Calculated properties

## AgAl(11-20) surface (space group R-3m, rhombohedral), 5.8 Å thin film
PET-MAD-S 1.6 (machine-learned potential) results
surface energy: 1.03 J/m²